Computed values

1. FeCuOS [Pm, No. 6]: GGA-PBEsol net magnetic moment 0.00 μB/atom
2. Al₅Cu₂NiCo₂ [P4mm, No. 99], -0.75% biaxial strain in the (001) plane: GGA-PBEsol net magnetic moment 0.06 μB/atom
3. LiMg6CrO8 [P4/mmm]: GGA-PBE net magnetic moment 0.19 μB/atom
4. CaCNi3 [Pm-3m]: r²SCAN+rVV10 net magnetic moment 0.36 μB/atom
5. VScLa₂ [Pmm2, No. 25]: LDA net magnetic moment 0.46 μB/atom
6. Tl₄Mn₅Li₃O₁₂ [C2/m, No. 12]: r²SCAN net magnetic moment 0.20 μB/atom
7. GeMn₂O₄ [Fd3̄m, No. 227]: AM05 (remark: not the ground state) net magnetic moment 1.40 μB/atom
8. NiFe [Pm-3m]: PW91 net magnetic moment 1.74 μB/atom; vs observed: Fe0.5Ni0.5 (alloy, Fm-3m): saturation moment per atom 1.56 μB (single crystal, 300 K, disordered, volume magnetization)
9. CrAuS₂ [R3̄m, No. 166]: GGA-PBE (remark: not the ground state) net magnetic moment 0.75 μB/atom
10. Mn3Fe3GaBi [P-6m2], -3% uniaxial strain along [0001]: AM05 net magnetic moment 1.46 μB/atom
11. body-centered cubic Ni: revPBE net magnetic moment 0.53 μB/atom; vs observed: Ni (bcc, Im-3m): saturation moment per atom 0.52 μB (film under 3.5 nm thick on GaAs(001))
12. Co₃Ge₂ [P6̄m2, No. 187], -1.5% uniaxial strain along [0001]: GGA-PBEsol net magnetic moment 0.38 μB/atom